Computed values

amorphous gallium-zinc oxide (1:5 Ga:Zn), O atom (bonded to 4 Zn at 1.90 to 2.10 Å), pristine, quenched model 4 by HSE06 on r²SCAN geometries (remark: such values missed their lab check; a learned potential made the glass) → quadrupole coupling C_Q of ¹⁷O 2.70 MHz
monoclinic hafnia, Zr_Hf–Ti_Hf pair, charge -2, spin 1, about C1 symmetry, nucleus: O with 1 Zr at 1.96 Å, 1 Hf at 2.05 Å and 1 Ti at 2.14 Å, 2.14 Å from the atom with the most spin by HSE06 hybrid DFT → principal ¹⁷O hyperfine value (smallest in size) 3.10 MHz, principal ¹⁷O hyperfine value (middle in size) 3.54 MHz, principal ¹⁷O hyperfine value (largest in size) 4.09 MHz, core-polarization part of the isotropic ¹⁷O hyperfine coupling -0.19 MHz
amorphous indium-gallium oxide (3:1 In:Ga), O atom (bonded to 1 In and 2 Ga; to 2 In and 1 Ga without the defect; 2.46 Å from the defect) at an O vacancy with one H 3.7 Å away (charge -1; as H on metal; the missing O was bonded to 2 In and 1 Ga; the metals nearest to the vacant site are In at 2.0 Å, In at 2.0 Å, In at 3.4 Å, In at 3.4 Å and In at 3.5 Å) by LAK on r²SCAN geometries (remark: such values missed their lab check; a learned potential made the glass; metals trap two of the electrons, and in HSE06 such forms are almost never as stable as charge +1) → quadrupole coupling C_Q of ¹⁷O 5.15 MHz
a-SiO2/a-InGaZnO4 stack, added O atom (bonded to 1 O at 1.41 Å, 1 Zn at 2.01 Å and 1 In at 2.33 Å; 6.2 Å into the amorphous InGaZnO4 from the interface) at interstitial O (charge +2; 6.2 Å into the amorphous InGaZnO4 from the interface) in a stack by HSE06 ΔSCF (remark: atoms' shifts narrowly missed their lab check; one small model of the interface; includes a wider rearrangement of the stack; an unsure alignment; atoms move off their sites) → core-level O 1s binding-energy shift (relative to the mean line inside the amorphous InGaZnO4 without the defect) 2.42 eV
aqueous equilibrium [Mn(SO4)(H2O)5] + SO4²⁻ ⇌ [Mn(SO4)2(H2O)4]²⁻ + H2O, ligand, in any protonation state: sulfate by ωB97M-V/SMD//B3LYP-D4 with 12 explicit outer waters (remark: this method missed its lab check; the method's mean absolute error on like measurements is 2.5 log units) → log10 of the binding constant at 25 °C -0.1, standard Gibbs energy of reaction at 25 °C 0.6 kJ/mol
HfZrO4 (Pc), Al on Zr's site next to Al on Zr's site, polar orthorhombic phase, Hf and Zr in alternate (001) planes, charge -1, spin 1/2, about C1 symmetry, nucleus: Hf with 7 O at 2.03 to 2.32 Å, 2.21 Å from the atom with the most spin by HSE06 hybrid DFT (remark: this charge is never the stable one) → net spin on the atom (in its Voronoi cell) -0.007 electrons, net d spin on the atom (in its PAW sphere) -0.007 electrons
amorphous In-Ga-Zn-O (In:Ga:Zn = 3:1:2), O atom (bonded to 3 In and 1 Zn; 3.45 Å from the defect) at an O vacancy holding one H (charge -1; as H on metal; the missing O was bonded to 1 In and 2 Zn; nearest metals Zn at 1.8 Å, Zn at 2.0 Å, In at 2.1 Å, In at 3.3 Å and Ga at 3.4 Å) by LAK on r²SCAN geometries (remark: such values missed their lab check; a learned potential made the glass; it may ionize in a larger cell; metals trap two of the electrons, and in HSE06 such forms are almost never as stable as charge +1) → quadrupole coupling C_Q of ¹⁷O -1.55 MHz
wurtzite aluminum nitride, V_N–Zn_Al pair, charge +2, atom: Zn with 3 N at 1.93 to 1.94 Å, part of the defect by HSE06 ΔSCF on r²SCAN geometries (remark: such values missed their lab check, which had only other elements) → core-level Zn 2p binding-energy shift (relative to Zn on Al's site at charge -1) 2.32 eV
second intermediate in the aqueous cleavage of the Si-Si bond of SiF3-SiH2CH3 (a cluster model of carbon-doped silicon) by HF2⁻, 3 further explicit waters, etchant at 1 mol/L, associative path; at this point: adduct by B3LYP-D4/C-PCM → Si-Si distance (bond to the leaving group) 2.377 Å
tantalum mononitride (TaN) (P-62m, No. 189), V_Ta–S complex, energetically most favorable Ta site, S adjacent to 1 Ta and 3 N, including the cost of creating the vacancy, relative to gas-phase S2 and elemental Ta by PBEsol on rescaled r²SCAN geometries (remark: not checked against measurements) → solution energy (without zero-point energy) 4.16 eV, solution energy (with zero-point energy from r2SCAN) 4.19 eV
breakdown of Ir(CH2CHCH2)(CO)3* into Ir(CO)3* and CH2CHCH2* on an Ir(111) surface carrying a preadsorbed O layer of 7.4 atoms per nm², 1.61 nm² surface supercell by harmonic transition-state theory on RPBE//rev-vdW-DF2 (remark: the barrier may be far too high, as the path may not begin at the reactant's lowest pose; a lower path, on which other bonds change too, may exist; may be too fast, as any rise to the separated fragments isn't counted) → log10 of the reaction probability per collision from the gas (300 °C, if the layer doesn't block it) -25.5
clean C54-TiSi2(001), Si atom (bonded to 2 Si and 2 Ti of the surface) of reacted SiI4 (split into Si (on Si and Ti) and 4 × I (on Ti)), coverage 0.64 × 10¹⁴ cm⁻² by r²SCAN+rVV10 (remark: the thin slab distorts; the surface is metastable, as it has a lower form; other products may be lower) → bond length Si-Si (to the surface) 2.29 Å, bond length Si-Ti (to the surface) 2.86 Å, height above the adsorbate-free surface's top heavy atom 1.7 Å
Al-doped ZnTe (F-43m, 6.25% of Zn sites substituted, 1.1×10²¹ cm⁻³), periodically arranged neutral impurities, cell dimensions from r2SCAN+rVV10 for the undoped crystal, no spin-orbit interaction by TASK on r²SCAN geometries (remark: not checked against measurements) → shift of the valence band edge on doping (aligned at the host's cores) -0.107 eV, spectral weight kept by the valence band edge 97 %, share of the valence band edge on Al 0.2 %, shift of the conduction band edge on doping (aligned at the host's cores) -0.106 eV, spectral weight kept by the conduction band edge 98 %, share of the conduction band edge on Al 4.7 %
an O vacancy near the interface of amorphous La2O3 on amorphous SiO2, 2.2 Å into the amorphous La2O3 from interface 2, at a site bonded to 4 La by TASK (remark: one site in one model; a metastable level in HSE06; not converged with the cell's size; a lower structure may be missing; the same calculation in HSE06 missed its lab check) → transition level above valence band of amorphous La2O3 (+2/0) 3.46 eV
HI(ads) + O(ads) → OH(ads) + I(ads) on Co/Si-terminated CoSi2(110) by harmonic transition-state theory on r²SCAN+rVV10//rev-vdW-DF2 (remark: the same calculation in rev-vdW-DF2 missed its lab check on barriers) → log10 of the backward rate constant in s⁻¹ (300 °C, per site at unit coverages) 6.6
amorphous indium-gallium oxide (1:1 In:Ga), O atom (bonded to 2 In and 2 Ga; 3.72 Å from the defect) at an O vacancy with one H 2.4 Å away (charge -1; as H on metal; the missing O was bonded to 1 In and 2 Ga; the metals nearest to the vacant site are Ga at 1.3 Å, In at 1.9 Å, Ga at 2.2 Å, Ga at 3.6 Å and In at 3.6 Å) by HSE06 on r²SCAN geometries (remark: such values missed their lab check; a learned potential made the glass; metals trap two of the electrons, and in HSE06 such forms are almost never as stable as charge +1) → quadrupole coupling C_Q of ¹⁷O 3.32 MHz
rutile SnO2 (P42/mnm), Zn on Sn's site, net spin 2 μB at charge 0 and 1 μB at charge -1 by DD-r²SCAN (remark: the same atoms are lower as another defect; such values missed their lab check) → emission width at 0 K (electron capture at charge 0) 0.53 eV
polar Pca2₁ Hf0.5Zr0.5O2 containing Sr on 3.12% of cation sites together with compensating O-site vacancies on 1.56% of O sites, ε_xx = ε_yy = 0% referred to the polar phase's (001) plane, this phase's own lowest-energy orientation, one SQS realization, Zr16Hf15SrO63 by r²SCAN+rVV10 → mean Bader charge of Sr 1.59 e, mean Bader charge of Hf 2.73 e, mean Bader charge of Zr 2.69 e, mean Bader charge of O -1.36 e
wurtzite beryllia, migration of the F_O–V_O pair, path: the lowest for long-range travel within one plane, charge +1 by DFT (PBEsol) (remark: a rival form or path lies close; not checked against measurements) → lowest principal value of the saddle's elastic dipole less the ground state's orientation average (positive if it expands the crystal) 1.7 eV, middle principal value of the saddle's elastic dipole less the ground state's orientation average (positive if it expands the crystal) 2.9 eV, highest principal value of the saddle's elastic dipole less the ground state's orientation average (positive if it expands the crystal) 10.9 eV
underdense amorphous InGaZnO4 of density 5.24 g/cm³, O atom (of a hydroxyl; neighbours Zn at 1.91 Å (which has 3 O), Zn at 1.95 Å (4 O); H at 0.968 Å; 0.97 Å from the defect) at interstitial H (charge +1; as a hydroxyl; nearest metals Zn at 2.5 Å, Zn at 2.6 Å, Ga at 3.3 Å, Zn at 3.4 Å and In at 3.4 Å) by LAK ΔSCF on r²SCAN geometries (remark: a learned potential made the glass; includes a lasting rearrangement of the glass; without the cell's charged background, about 0.2 eV higher per unit of positive charge) → core-level O 1s binding-energy shift (relative to its element's mean in the defect-free film) 1.11 eV
AlH(CH3)2 adsorbed on the CH2CHCH2-precovered (2.9 nm⁻²), Al/Ir-terminated IrAl(110) surface, 1.02 nm² surface supercell by rev-vdW-DF2 → shortest bond from adsorbate Al to surface Ir 2.52 Å, shortest bond from adsorbate Al to surface Al 3.04 Å, shortest bond from adsorbate H to surface Ir 1.65 Å, longest Al-C bond length within the adsorbate 2.00 Å, Al-H bond length within the adsorbate 2.03 Å
amorphous Si3N4 slab bearing 4.3 NH2 and 4.3 NH per square nanometer of surface, etch step (*N)Si(OH)3 + H2O(g) → *NH + Si(OH)4(g) (H2O breaking the last Si-N back bond, with a neighbouring group of the surface as the proton's relay; once the site has reacted with 2 H2O), scission of the 1.75 Å bond at the Si with starting bonds Si-O 1.62, 1.64, 1.64 Å and Si-N 1.75 Å, in-plane cell area 1.16 nm² by r²SCAN+rVV10 (remark: one patch of a glass that a learned potential made; one site of one small amorphous model; the surface is metastable, as it has a lower form) → highest occupied level of the slab (before the step, relative to vacuum) -5.31 eV, lowest unoccupied level of the slab (before the step, relative to vacuum) -1.26 eV
monoclinic zirconium dioxide (P21/c, No. 14), Pt_Zr defect, total magnetization (μB): 0 for q = 0, 1 for q = -1 by DD-r²SCAN (remark: one charge is never the lowest (negative U); from an extrapolated curve; such barriers missed their lab check, and real ones can be far lower) → classical capture barrier from the configuration-coordinate curves (electron capture at charge 0) 0.20 eV
amorphous In-Ga-Zn-O (In:Ga:Zn = 2:1:2), O atom (neighbours Ga at 1.87 Å (which has 4 O), Zn at 2.04 Å (4 O), In at 2.14 Å (5 O), In at 2.38 Å (6 O)), pristine, quenched model 5 by r2SCAN meta-GGA (remark: not checked against measurements; a learned potential made the glass) → initial-state O 1s binding-energy shift (relative to its element's mean in the defect-free film) 0.68 eV